Computed values

compound	symmetry	case	method	remark	result	expt.
Rb3BiSe3	P213	-	r2SCAN+rVV10	-	magnetic moment 0.00 μB per atom	-
Li2NiSn2	I41/amd	-	r2SCAN	-	bulk modulus 63 GPa	-
Rb16CoFe15F48	Fmmm	-	r2SCAN+U	-	volume 14.5 Å³ per atom	-
Co5Ga	C2/m	interstitial O	r2SCAN	-	binding energy of one added O atom 0.49 eV; volume that one added O atom takes up 9.1 Å³; change of the cell's net moment with one O atom added -0.01 μB	-
CaPtIn2	Cmcm	(130) surface	r2SCAN	-	surface energy 0.87 J/m²	-
Sc2Fe3Al	P63/mmc	(10-10) surface	r2SCAN	-	work function 3.61 eV	-
HfSe2S	P21/m	-	r2SCAN+D4	-	theoretical band gap 0.66 eV	-
Ti3Nb2B6	Cmmm	(1 3 1) slab	r2SCAN	-	work function 4.19 eV	-
NaTa3N5	Cmcm	(110) surface	r2SCAN	-	work function 2.14 eV	-
TiGe2O6	P42/mnm	-	r2SCAN	-	volume 9.7 Å³ per atom	-
Ca3La3GaSi2	P-62m	-	r2SCAN+rVV10	-	volume 29.5 Å³ per atom	-
C40 TaSi2	P6222	(11-21) surface	r2SCAN	-	work function 4.40 eV	TaSi2 (P6222): work function 4.71 eV (298 K)
Ca2MoN3	C2/c	-	r2SCAN	-	formation energy -1.06 eV per atom	-
Ag2ZnGeSeS3	Cm	-	HSE06 with spin-orbit coupling where it matters, at 300 K	-	density-of-states mass of the holes in HSE06 1.64 mₑ	-
rubidium thulium double tungstate	P-1	-	HSE06	-	formation energy -2.57 eV per atom	-
NdBiO2Cl2	P4/nmm	-	r2SCAN+rVV10	-	mean surface energy of the equilibrium shape 0.48 J/m²; share of the equilibrium shape on its main form of face 64 %; flatness of the equilibrium shape 3.42; elongation of the equilibrium shape 1; sphericity of the equilibrium shape 0.71; formation energy of a 5 nm particle -2.377 eV per atom	-
In3Te2	R-3m	(01-12) slab	RPBE	-	surface energy 0.13 J/m²	-
Pd6SnSbTe	I4mm	(0 0 1) slab	RPBE	-	adsorption energy of O by RPBE 1.74 eV; adsorption energy of CO by RPBE -0.83 eV; adsorption energy of O less that of CO by RPBE 2.568 eV	-
rock-salt thorium monocarbide	Fm-3m	-	r2SCAN	-	shear modulus 78 GPa; Young's modulus 196 GPa	-
BaMgPF	P4/nmm	-	HSE06	-	theoretical least direct gap 2.46 eV	-
hafnium diarsenide	Pnma	-	r2SCAN	metallic, and in good metals electrons carry most of the heat	Debye mean of the sound speeds 3.19 km/s; highest sound speed in any direction 5.15 km/s; lowest sound speed in any direction 2.56 km/s; acoustic impedance of a polycrystal 47.4 MRayl; least lattice thermal conductivity at 300 K by Cahill's model 0.77 W/(m K)	-
SbSe2	C2/m	-	HSE06+D3	-	magnetic moment 0.00 μB per atom	-
GaAl4Sb5	R3m	(11-23) surface	r2SCAN+rVV10	-	surface energy 0.84 J/m²	-
LiNb2Se4	P-3m1	-	r2SCAN	-	density 5.95 g/cm³; energy above competing phases 23 meV/atom; cohesive energy 4.65 eV/atom; states at Fermi level 0.47 per eV per atom	-
Rb2MgO2	Ibam	-	r2SCAN	-	magnetic moment 0.00 μB per atom	-
barium cuprate	Cmcm	-	r2SCAN	-	density 5.87 g/cm³; energy above competing phases -26 meV/atom; cohesive energy 4.77 eV/atom	-
thortveitite-type Ca2As2O7	C2/m	-	DD-r2SCANH with spin-orbit coupling	-	theoretical band gap 7.76 eV	-
InGa3Sb4	P-43m	-	r2SCAN+rVV10	-	density 5.61 g/cm³; energy above competing phases 15 meV/atom; cohesive energy 3.04 eV/atom	-
Ba2PbUO6	Fm-3m	-	r2SCAN+rVV10	-	formation energy -2.88 eV per atom	-
Ti2Si	I4/mcm	iridium dissolved at low concentration	r2SCAN	-	heat of solution of Ir -1.12 eV; heat of solution of Ir at saturation 1.33 eV; change of volume by one atom of Ir 4.4 Å³	-
Cs2Sn2O3	Pnma	-	DD-RSH-CAM with spin-orbit coupling	-	theoretical excess of the least direct gap over the band gap by DD-RSH-CAM 0.01 eV	-
Ti5MoN6	P-3m1	-	r2SCAN	-	magnetic moment 0.00 μB per atom	-